Calculations on La2YAlN [P4/mmm, No. 123] with PBEsol (remark: doubtful: the cell and its end members may not have kept one structure) yield an energy of mixing from La3AlN and Y3AlN in the Pm-3m structure of 34.13 meV/atom.